Computed values

crystal  symmetry  system  functional  remark  result
HF on the 2×1 reconstructed Si(100) surface terminated by one H per dimer atom  -  coverage 0.85 per nm², intact  r2SCAN+rVV10  -  net charge of the adsorbed species by Bader partitioning -0.05 e; change in vacuum level on adsorption 0.05 eV
(111) surface of iridium with 25% of its fcc hollows occupied by oxygen in a 2×2 superstructure  -  Cl atom (in Cl3Si; bonded to Si, and to Ir of the surface) of reacted Si2Cl6 (split into Cl2Si (on Ir and O), Cl3OSi (with O from the slab, on Ir) and Cl (on Ir)), coverage 0.98 per nm²  r2SCAN ΔSCF on r2SCAN+rVV10 geometries  its lab check passed, but had no case like this; other products may be lower  Cl 2p3/2 core-level binding energy relative to E<sub>F</sub> (calibrated against one experimental peak) 199.59 eV
Cu  Fm-3m  slip by 1/6[11-2] on (111), under 2% tensile biaxial strain in the plane  r2SCAN  not checked against measurements  γ<sub>usf</sub> with in-plane atomic positions held fixed and relaxation along the plane normal 204 mJ/m²; position of the unstable stacking fault as a fraction of the slip vector (normal relaxation only) 0.53; τ<sub>max</sub> (relaxed only along the normal) 4.07 GPa; γ-surface energy at the full slip vector, atoms relaxed only perpendicular to the slip plane 57.0 mJ/m²
gaseous GaMe2(OEt)⁻  -  doublet, anion of: ethoxodimethylgallium  ωB97X-D3(BJ)  the ion is at best metastable  vibrational zero-point energy 3.796 eV
cubic SrTiO3  Pm-3m  interstitial Al  DD-RSH-CAM  -  shortest Al–O bond length, q = +3 1.76 angstrom
pristine (0001) facet of α-phase Al<sub>2</sub>O<sub>3</sub>  -  adsorbed product of the step SiMe2(NMe2)2 → SiMe2(NMe2)* + NMe2*, coverage 0.73 per nm²  r2SCAN on r2SCAN+rVV10 geometries  the product may have lower forms  vacuum-level shift upon adsorption (vs. the adsorbate-free surface) -0.05 eV
c-CH<sub>2</sub>CH<sub>2</sub>CHCHCH/Pt(111)  -  -  optB88-vdW//rev-vdW-DF2  the same calculation in rev-vdW-DF2 missed its lab check  formation energy referenced to gas-phase CH<sub>4</sub> and H<sub>2</sub> 3.44 eV
the gas-phase reaction Al(CH3CH(CH2)CH3)2Br → Al(CH3CH(CH2)CH3)2 + Br  -  -  a collision-limit estimate on PBE0-D3(BJ) with Lindemann falloff  not checked against measurements  log10(k<sub>max</sub> / s⁻¹) at 300 °C in 100 Pa N<sub>2</sub>, with k<sub>max</sub> an upper bound on the rate constant -23.1
surface reaction CH<sub>3</sub>C(CH<sub>3</sub>)NH_ads → CH<sub>3</sub>C(CH<sub>3</sub>)N_ads + H_ads on CoSi(100), Co/Si termination  -  -  harmonic transition-state theory on r2SCAN+rVV10//rev-vdW-DF2  the same calculation in rev-vdW-DF2 missed its lab check on barriers; the slab's lower magnetic state isn't used  200 °C forward rate constant, log10(k/s⁻¹) 3.2; 300 °C forward rate constant, log10(k/s⁻¹) 5.1; 400 °C forward rate constant, log10(k/s⁻¹) 6.5; log10 of the backward rate constant in site⁻¹ s⁻¹ at 300 °C and unit coverages 4.2; log10 of the reactive uptake coefficient per gas-surface collision at T = 300 °C 0.0
low-density amorphous InGaZnO<sub>4</sub> (4.75 g/cm³)  -  O atom (bonded to 3 In at 2.06 to 2.15 Å), defect-free, quenched sample 3  r2SCAN  such values missed their lab check; a learned potential made the glass  C_Q(¹⁷O) 4.13 MHz; EFG tensor asymmetry 0.42
gaseous SiH3(NsBu2)  -  name: (di-sec-butylamino)silane (DSBAS)  ωB97X-D3(BJ)  -  Si(center)–H(ligand) distance 1.487 angstrom; r(Si-N) 1.716 angstrom; minimum H-Si-H angle 107 °; maximum bond angle θ(H-Si-H) 110 °; min ∠H-Si-N 108 °; maximum H-Si-N angle 115 °
bare Ru(0001)  -  reaction [C4H9S]* + TiCl4 → Cl* + [C4H9S]TiCl3 at a full inhibitor layer of butanethiol (bound by BuSH → C4H9S* + ½ H2; 5.7 per nm²), less one molecule per cell,, 1.57 nm² cell, gas at 10 Pa  transition-state theory on r2SCAN+rVV10  not checked against measurements; each molecule is taken to wait as the bound ion; from a constrained structure, not a true saddle; the adsorbed precursor is ionized, so this holds only at about one per cell; the products lie above the transition state; the top may be a constrained point on the way into the layer; with estimated vibrations  log₁₀ of the Arrhenius prefactor for the surface reaction starting from the adsorbed state, in s⁻¹, at 250 °C 12.1; log10 of the forward rate constant from the adsorbed state (s⁻¹) at 250 °C 4.5